Ga₄N₂PAs [Pm]
functional: r²SCAN
volume: 16 Å³/atom

Cd₃Mg₃Se₂Te₄ [P3m1], +1% (0001) biaxial strain
functional: evGW@r²SCAN
calculated band gap: 2.3 eV

SnPdTi₆ [Pm3̄]
functional: WC
remark: doubtful: the average over energy may be far from the value at the Fermi level itself, and can even change the other way
density of states within about 0.2 eV of the Fermi level: 1.178 states/eV per atom

ordered Mg₀.₅Hg₀.₂₅Zn₀.₂₅Se [Pmm2]
functional: GGA-PBEsol
remark: doubtful
hole mass (harmonic mean over directions): 0.312 m_e

ordered Ti₂BiSb₀.₅As₂.₅ [Pm]
functional: PET-MAD-S 1.6 (machine-learned potential)
shear modulus (Hill average): 49.51 GPa
Young's modulus (Hill average): 126.7 GPa
highest zone-centre vibration of the computed cell: 290.4 cm⁻¹
energy of mixing from Ti2BiSb3 and Ti2BiAs3 in the Fmm2 structure: 8.734 meV/atom
Poisson's ratio (Hill average): 0.280
longitudinal speed of sound in a polycrystal: 4.560 km/s

ordered Sr₀.₅Ca₀.₅O [P4/nmm], 2/2 SL
functional: PET-MAD-S 1.6 (machine-learned potential)
volume: 16 Å³/atom

A15 IrV₃ [Pm3̄n], [001]–[110] shear strain: +1.5%
functional: r²SCAN
density of states within about 0.2 eV of the Fermi level: 0.515 states/eV per atom
energy relative to the unstrained cell: 1.046 meV/atom
shear stress: 1.665 GPa

In2Ge2O7 [P21/c]
functional: HSE06
calculated band gap: 3.8 eV
measured: In2Ge2O7 (C2/m): band gap 4.43 eV

Cr4C5 [I4/m]
functional: GGA-PBEsol
remark: without LO-TO splitting
highest zone-center phonon: 701 cm-1

ordered In₀.₇₅Ga₀.₂₅Sb [P4̄m2]
functional: HSE06
remark: doubtful: the gap is so narrow that the bands may be inverted
electron effective mass: 0.02 m_e

In₃BPSb₃ [R3m], fixed In₃BAsSb₃ cell
functional: GGA-PBEsol
lowest optical phonon at the zone centre (negative if imaginary): 30.20 cm⁻¹

ordered BaSe₀.₂₅S₀.₅Te₀.₂₅ [Pmmm]
functional: BEEF-vdW
volume: 38 Å³/atom